Crystal	Space group	System	Method	Remark	Result	measured
NbBi	I41md, No. 109	+0.8% (001) biaxial strain	PW91	-	E(ε) − E(0) 1.716 meV/atom; average in-plane stress (tensile positive) 1.520 GPa	-
YScInN3	P3m1, No. 156	-	r2SCAN+D3(BJ)	-	ε(0) 40.6	-
Fe2Co3Au3	Pmmm, No. 47	at 4 GPa	GGA-PBE	-	magnetic moment per atom 1.37 μB per atom	-
Cu3Al5	Pm	-3.6% biaxial strain in the (001) plane, other dimensions held	revPBE+D3(BJ)	-	DOS within ~0.2 eV of E_F 0.281 states/eV per atom	-
PtS2	P-3m1, No. 164	-	TPSS	doubtful: so small a gap may close between the k-points	computed band gap 0.03 eV	band gap 0.95 eV (layer-type structure)
InAlSb2	R3m, No. 160	applied [1-100]–[0001] shear of +6.75%	PET-OMat-S (machine-learned potential)	without LO-TO splitting	highest-frequency Γ mode without LO–TO splitting 293 1/cm	-
ZrS2	-	freestanding sheet, in-plane uniaxial ε = +4.8%, ⊥ shortest lattice translation	r²SCAN	-	valence band maximum below the vacuum level 6.77 eV	-
Hg2WO4	C2/c, No. 15	-	AM05	doubtful: it includes the strain energy of another functional's geometry	ΔH_f -1.31 eV per atom	Hg2WO4 (phase not stated): formation enthalpy -958 kJ/mol (298 K)
SnGe7	Pmm2, No. 25	-	rSCAN	-	DOS within ~0.2 eV of E_F 0.019 states/eV per atom	-
CuBiSe2	R-3m, No. 166	-	GGA-PBEsol	-	V/N 21.5 A^3/atom	-
NbTaN2	P-3m1, No. 164	lattice fixed to that of HfTaN2	DFT-LDA	-	DOS within ~0.2 eV of E_F 0.352 states/eV per atom; ⟨v_F⟩ 3.951 10⁵ m/s	-
Cd3ZnS4	P-43m, No. 215	(001)-plane biaxial strain: +1%, cell clamped out of plane	PET-OMat-S (machine-learned potential)	without LO-TO splitting	highest-frequency Γ mode without LO–TO splitting 273 1/cm	-
SnSi4CGe4	Cm, No. 8	-	PET-MAD-S 1.6 (machine-learned potential)	-	bulk modulus B_0 86 GPa	-
TiNbRu4Al2	R-3m, No. 166	+1% (0001) biaxial strain	r²SCAN	-	out-of-plane strain normal to (0001) -0.843 %	-
HfSi5C6	P3m1	-	DFT-LDA	doubtful: it includes the strain energy of another functional's geometry	ΔH_f -0.18 eV per atom	-
GeSiO4	C2, No. 5	-	MACE-MPA-0+D3(BJ) (machine-learned potential)	-	V/N 15.5 A^3/atom	-
MoPtSi	F-43m, No. 216	-	GGA-PBE	without LO-TO splitting	highest-frequency Γ mode without LO–TO splitting 246 1/cm	-
MgCdSn2O6	R3	-	mBJ	-	m_e* 0.35 m₀	-
InAl2As3	P3m1	-3% biaxial strain in the (0001) plane	PBEsol0	-	computed band gap 2.04 eV	-
Cd6S5Se	P3m1	-	GGA-PBEsol	-	bulk modulus B_0 59 GPa	-
cubic CsPbF3	Pm-3m, No. 221	uniaxial [001] strain of +1%, laterally clamped	GGA-PBEsol	-	E(ε) − E(0) 0.377 meV/atom; longitudinal stress in uniaxial tension (+) or compression (−) 0.886 GPa	-
CuInO2	P4mm, No. 99	at 8 GPa	PBE+D3(BJ)	-	DOS within ~0.2 eV of E_F 0.266 states/eV per atom; ⟨v_F⟩ 6.116 10⁵ m/s	-
InBPSb	R3m, No. 160	-	GGA-PBEsol	-	bulk modulus B_0 77 GPa	-
TiHf2NbO8	Cmmm	+1.6% biaxial strain in the (001) plane	GGA-PBEsol	-	V/N 12.0 A^3/atom	-